First-principles data

[DFT-HSE06] Pt3CuAl2 [P4/mmm, #123], (110) surface plane, 4.0 Å slab (remark: doubtful): work function Φ = 4.72 eV
[DFT-r2SCAN] RuIr8 [I4/mmm], (110) surface, 5.7 Å film: work function Φ = 5.37 eV
[DFT-PBEsol] LaRuIn4 [Pmma], (001) surface, 22.2 Å film: work function Φ = 3.41 eV
[HSE06+D3(BJ)] NbWSnS6 [Cm], sheet, 2 layers: work function Φ = 5.95 eV
[DFT-r2SCAN] Mg4Zr5 [I4/mmm, #139], (100) surface plane, 14.1 Å slab: work function Φ = 3.29 eV
[DFT-r2SCAN] LiAuP2 [C2/m, #12], (010) surface plane, 14.5 Å slab: work function Φ = 5.01 eV
[DFT (LDA)] Pd2Ni6N, (111) film, roughly 8 angstroms thick, using the ordered phase's crystallographic axes, outermost nickel atoms replaced by vanadium: work function Φ = 4.90 eV
[DFT-PBEsol] Sc3PdO, (100) film, about 9 Å thick (on the ordered crystal's own axes): work function Φ = 2.84 eV